DFT results

Task: estimate the r²SCAN+rVV10 result for RbTlIrCl6 in No. 149.
Answer: density of states effective mass for electrons 14 m0, effective density of states in the conduction band at room temperature 1.2e+21 cm⁻³, splitting between the lowest CB and the next like-spin CB 1.78 eV, effective mass of holes 44 m0, mdh* 19 m0 and effective density of states in the valence band at room temperature 2.1e+21 cm⁻³